First-principles data

near-interfacial H_i defect in an a-HfO2/a-InGa3Zn2O8 stack (host a-HfO2, depth from interface 2: 6.0 Å, bonded neighbors: 1 O at q = +1, 2 Hf at q = -1) was studied in TASK (remark: one site in one model; shallow levels aren't counted), where its stable charge across the gap of amorphous InGa3Zn2O8 equals 1 e.

Within TASK, interstitial H near the interface of amorphous Al2O3 on amorphous InGa3Zn2O8 (5.7 Å into the amorphous Al2O3 from interface 2, bonded to 1 O at charge +1, bonded to 2 Al at charge -1) (remark: one site in one model; shallow levels aren't counted) is found to have a stable charge across the gap of amorphous InGa3Zn2O8 of 1 e.